Calculated properties

With GLLB-SC, we obtain for trigonal AlFeNaH$_{6}$ (P312, No. 149) (-0.75% biaxial strain in the (0001) plane) (remark: doubtful) a reciprocal of the direction-averaged inverse hole effective mass of 6.900 m0.
Calculations on rhombohedral RhO$_{2}$ (R-3m, No. 166) (on the lattice of CoO2) with rev-vdW-DF2 yield a magnetic moment per atom of 0.22 μB/atom.
With HSE12s, we obtain for tetragonal Al$_{5}$Cu$_{2}$Ni$_{2}$Rh (P4mm, No. 99) (+0.5% biaxial strain in the (001) plane) a DOS within ~0.2 eV of E$_{F}$ of 0.255 states/eV per atom.
Calculations on hexagonal Sn$_{2}$ZnNiU$_{2}$ (P-6m2, No. 187) (+2% biaxial strain in the (0001) plane) with r2SCAN yield a volume per atom of 20.6 Å^3/atom.
With PBEsol+SOC, we obtain for cubic PuSe (Pm-3m, No. 221) a DOS within ~0.2 eV of E$_{F}$ of 1.906 states/eV per atom, a maximum site-projected spin moment of 5.237 μB and a largest single-atom μ$_{orb}$ (magnitude) of 2.208 μB.
With PBEsol, we obtain for tetragonal Y$_{2}$Ba$_{2}$O$_{5}$ (P4/mmm, No. 123) a volume per atom of 17.6 Å^3/atom.
Calculations on rhombohedral Cr$_{2}$V$_{3}$C$_{2}$N$_{3}$ (R3m, No. 160) with r2SCAN (remark: doubtful: the average over energy may be far from the value at the Fermi level itself, and can even change the other way) yield a DOS within ~0.2 eV of E$_{F}$ of 0.585 states/eV per atom.
Calculations on rhombohedral Zn$_{6}$CdS$_{7}$ (R3m, No. 160) with r2SCAN yield a reciprocal of the direction-averaged inverse hole effective mass of 0.634 m0.
With LDA, we obtain for hcp Sn (P6$_{3}$/mmc, No. 194) a DOS within ~0.2 eV of E$_{F}$ of 0.509 states/eV per atom.
With AM05, we obtain for tetragonal Cr$_{8}$NbTaHf$_{2}$ (P-4m2, No. 115) a DOS within ~0.4 eV of E$_{F}$ of 0.763 states/eV per atom.
With MEAM (force field), we obtain for MnFe3Co2Ni2 (Amm2) (at 20 GPa) a volume per atom of 10.5 Å^3/atom.
With TPSS, we obtain for Mg2SnO4 (C2/m) (remark: doubtful) a reciprocal of the direction-averaged inverse hole effective mass of 2.917 m0.
With PBEsol, we obtain for rhombohedral Al$_{4}$CoNi$_{2}$ (R-3m, No. 166) a lowest zone-center optical phonon frequency (negative if imaginary) of 119.5 cm^-1.
Calculations on S (I4/mmm) with rVV10 yield a DOS within ~0.2 eV of E$_{F}$ of 0.359 states/eV per atom and a mean carrier speed at the Fermi energy of 8.073 10⁵ m/s.
With MACE-MPA-0 (machine-learned potential), we obtain for rhombohedral PtCoW$_{2}$Si$_{2}$ (R-3m, No. 166) (remark: doubtful: it relaxed to a cell whose proportions differ from the given one's by over 8%) a heat of formation of 0.34 eV per atom.
With HSE06, we obtain for orthorhombic ordered TaGa$_{0.75}$Al$_{0.25}$ (Pmm2, No. 25) (+1% uniaxial strain along [001]) a volume per atom of 16.3 Å^3/atom.
With r2SCAN, we obtain for trigonal Sn$_{8}$AuNi$_{7}$ (P-3m1, No. 164) an elastic stiffness constant C$_{33}$ of 212.5 GPa, an elastic stiffness constant C$_{44}$ of 75.77 GPa, a Hill-averaged Poisson ratio of 0.310, an aggregate compressional wave velocity V$_{P}$ of 4.575 km/s, an isotropic aggregate V$_{S}$ of 2.400 km/s and a Debye temperature from elastic constants of 306.8 K.
Calculations on ZnCdSe4 (P21/c) (+4.5% shear strain between [001] and [010]) with CAM-B3LYP yield a calculated band gap E$_{g}$ of 4.32 eV.
With PET-MAD-S 1.6 (machine-learned potential), we obtain for monoclinic P$_{3}$Te$_{2}$S$_{2}$ (C2/m, No. 12) a lowest zone-center optical phonon frequency (negative if imaginary) of -209.1 cm^-1.
With SevenNet-0 (machine-learned potential), we obtain for AuRhS2 (P63/mmc) a shear modulus (VRH average) of 16.94 GPa, a Young's modulus (Voigt–Reuss–Hill average) of 47.87 GPa, an elastic stiffness constant C$_{11}$ of 100.5 GPa, an elastic stiffness constant C$_{12}$ of 64.27 GPa, an elastic stiffness constant C$_{13}$ of 88.61 GPa and an elastic stiffness constant C$_{33}$ of 221.0 GPa.
With r2SCAN, we obtain for TiSi4C5 (R3m) a calculated band gap E$_{g}$ of 1.27 eV.
With PBEsol, we obtain for Ni (+0.75% uniaxial strain along [111]) a magnetic moment per atom of 0.60 μB/atom. Experimentally, unstrained Ni (fcc, Fm-3m) has a saturation moment per atom of 0.61 μB.
Calculations on rhombohedral Sn$_{2}$TiSe$_{3}$S$_{3}$ (R3, No. 146) (on the lattice of HfSn2Se3S3) with HSE06+D3(BJ) yield a calculated direct gap E$_{g}$,dir of 1.242 eV.
Calculations on monoclinic ordered Sn$_{1.5}$Si$_{1.5}$N$_{4}$ (C2, No. 5) (+1.5% uniaxial strain along [001], other dimensions held) with r2SCAN (remark: doubtful) yield a reciprocal of the direction-averaged inverse hole effective mass of 1.585 m0.
With SevenNet-l3i5 (machine-learned potential), we obtain for orthorhombic GePb$_{5}$C$_{5}$Sn (Pmm2, No. 25) (remark: without LO-TO splitting) a highest Γ-point phonon frequency of 553 cm^-1.
Calculations on tetragonal ordered Sn$_{0.0625}$Ge$_{0.125}$Si$_{0.8125}$ (P-42m, No. 111) with r2SCAN yield a compression modulus of 89 GPa.
Calculations on cubic NaRb$_{2}$NF$_{6}$ (Fm-3m, No. 225) with HSE06 yield a calculated direct gap E$_{g}$,dir of 4.342 eV.
Calculations on C2H6Zn (P21/c) with rVV10 yield an electron effective mass of 0.61 m0.
Calculations on monoclinic ReV$_{2}$S$_{6}$ (Cm, No. 8) (-1.5% uniaxial strain along [010]) with r2SCAN+rVV10 yield a volume per atom of 16.9 Å^3/atom.
Calculations on tetragonal In$_{2}$GaFe$_{5}$ (P4/mmm, No. 123) (at 10 GPa) with r2SCAN yield a calculated band gap E$_{g}$ of 0.00 eV.
Calculations on Ni3AgIn4 (P4/mmm) (P4/mmm order with 50% unlike pairs) with LDA yield a calculated band gap E$_{g}$ of 0.00 eV.
With r2SCAN, we obtain for tetragonal Ni$_{8}$Pt (I4/mmm, No. 139) a reflectance (589 nm) of 69.91 %, an index of refraction n for 589 nm light of 2.346, a k at 589 nm of 4.471, an index of refraction n for 193 nm light of 1.363 and a k at 193 nm of 1.936.